Simulation summary

| compound | symmetry | theory | result |
|---|---|---|---|
| NiMg₂Cl₆ | C2/m, No. 12 | r2SCAN+U+rVV10 | computed band gap 3.43 eV |
| Be₁₃Er | Fm3̄c, No. 226 | r²SCAN | volume 9.3 Å³/atom |
| Y₃LaP₄ | Cmmm, No. 65 | r²SCAN | reflectance (450 nm) 34 %; reflectance (550 nm) 33 %; reflectance (633 nm) 35 %; reflectance (650 nm) 36 % |
| Al₃NiCa | P2₁/m, No. 11 | r²SCAN | mean Bader basin volume (Ca) 14.4 Å³; mean Bader basin volume (Ni) 28.2 Å³; mean Bader basin volume (Al) 15.7 Å³ |
| TaNaSeS | P6₃mc, No. 186 | r2SCAN with spin–orbit coupling | valence spin splitting 0.00 meV; conduction spin splitting 45 meV |
| Ni₂CaO₄ | I4₁/amd, No. 141 | r2SCAN+U | electron mass (in the ab plane) 0.91 m_e; electron mass (along c) 2.4 m_e |
| AgEuCeTe₂Se | Cmcm, No. 63 | r2SCAN+rVV10 | volume 29.1 Å³/atom |
| Ni₄V₄NbP₄ | I4/m, No. 87 | r²SCAN | volume 12.1 Å³/atom |
| BeMgTe₂ | I4̄2d, No. 122 | r2SCAN with spin–orbit coupling | r2SCAN gap with the coupling 2.28 eV |
| W₄V₅Nb₂ | P1̄, No. 2 | r²SCAN | states at the Fermi level per eV per atom of its element (Nb 4d) 0.69; states at the Fermi level per eV per atom of its element (V 3d) 1.25; states at the Fermi level per eV per atom of its element (W 5d) 0.49 |
| PdIrCo₂ | R3̄m, No. 166 | r²SCAN | nearest neighbours (Co–Ir) 2.61 Å; nearest neighbours (Co–Pd) 2.64 Å |
| Al₄Ac₃Si₆ | P3̄m1, No. 164 | r²SCAN | colour CIELAB (L*) 72; colour CIELAB (a*) -1; colour CIELAB (b*) -2; colour CIELAB (C*) 2 |
| Ba4ScRu3O12 | R-3m | r²SCAN | electrons per atom (filled shells, Ba 5p) 5.9; band centre from the valence band top (filled shells, Ba 5p) -12.09 eV; electrons per atom (filled shells, Sc 3d) 1.3; band centre from the valence band top (filled shells, Sc 3d) -3.98 eV; electrons per atom (filled shells, Ru 4d) 5.8; band centre from the valence band top (filled shells, Ru 4d) -4.30 eV |
| C₆H₁₆Cl₂N₂O₃ | P2₁, No. 4 | r2SCAN+rVV10 | electrons per atom (filled shells, C 2p) 2.7; band centre from the valence band top (filled shells, C 2p) -4.67 eV; electrons per atom (filled shells, H 1s) 0.6; band centre from the valence band top (filled shells, H 1s) -5.32 eV; electrons per atom (filled shells, O 2p) 4.7; band centre from the valence band top (filled shells, O 2p) -3.46 eV |
| InAgF₆ | R3̄, No. 148 | r2SCAN shifted to the HSE06 gap | refractive index at 589 nm (across c) 1.87; refractive index at 589 nm (along c) 1.99 |
| GaCoMg | I4mm, No. 107 | r²SCAN | magnetic moment 0.00 μB/atom |